MnS [I-4m2], Cr replacing Mn, 1 out of 16 | DFT (PBEsol) | total magnetic moment per cell 1 Bohr magnetons | highest spin moment of any atom 3.768 Bohr magnetons
NiO₆Ta₂ [P4₂/mnm], Ga replacing Ni, 1 out of 4 | AM05+U | total magnetic moment per cell 5.068 Bohr magnetons | highest spin moment of any atom 1.671 Bohr magnetons